Computed values

| compound | space group | case | method | remark | result | experiment |
|---|---|---|---|---|---|---|
| hafnium zirconium silicide HfZr2Si2 | P4/mbm | (210) surface | DFT-r2SCAN | - | work function Φ 3.73 eV | - |
| Sc4O4SeS2 | Amm2 | (101) surface | DFT-r2SCAN | may be polar | specific surface energy 0.79 J/m² | - |
| potassium silver phosphide K2AgP | Cmcm | - | DFT-r2SCAN | - | electronic dielectric permittivity εel (r2SCAN meta-GGA) 5.87 | - |
| WRu7 | P-6m2 | - | the bands' velocities (r2SCAN, with PBEsol's spin-orbit correction) | - | unscreened free-carrier plasma energy (r2SCAN meta-GGA, any SOC correction included) 5.76 eV | - |
| Sb2AsS2 | C2/m | - | r2SCAN+D4 | - | crystal density 5.15 g/cm3; energy above the lowest-energy combination of other phases -8 meV atom⁻¹ | density 5.21 g/cm³ (pääkkönenite, calculated from X-ray cell) |
| strontium calcium phosphide Sr2CaP2 | Cmc2_1 | - | r2SCAN+rVV10 | - | volume per atom 29.7 Å^3/atom | - |
| lanthanum magnesium nitride La3MgN | Pm-3m | (211) surface | DFT-r2SCAN | - | work function Φ 2.53 eV | - |
| CaFe2O4-type BaLa2O4 | - | - | DFT-r2SCAN | - | αV/3 at 300 K (r2SCAN, full QHA) 12.9 ppm/K; r²SCAN fraction of the positive part of CTE(300 K) compensated by modes with γi < 0 0.00 % | - |
| manganese nickel silicide MnNiSi2 | P2_1 | j: 1.4, double counting: fixed, bands: r2scan, kelvin: 600 | r2SCAN+DMFT at 600 K with J = 1.4 eV and a fixed double counting, paramagnetic, with an assumed rate for phonons | - | DMFT resistivity in the paramagnetic state at 600 K 300 μΩ cm | - |
| calcium aluminum oxide Ca3Al2O6 | R-3 | (10-11) surface | DFT-r2SCAN | may be polar | specific surface energy 1.52 J/m² | - |
| Cd3SbBr2Cl | Pm | - | HSE06 with spin-orbit coupling where it matters | - | electron band mass 0.23 m₀ | - |
| niobium gallium nitride Nb3GaN | Cmcm | temperature: 300, mass of: N, mass: 70.0 | Boltzmann equation in r2SCAN, with N's mass set to 70 | without scattering by electrons; metallic, and in good metals electrons carry most of the heat; the lattice part leaves out scattering by electrons, so may be too high | b-axis lattice thermal conductivity at 300 K (BTE, r2SCAN) with the atomic mass of one element changed 9.73 W/m·K; phonon thermal conductivity in the c direction at 300 K from the BTE with r2SCAN force constants and one element assigned a different mass 13.60 W/m·K | - |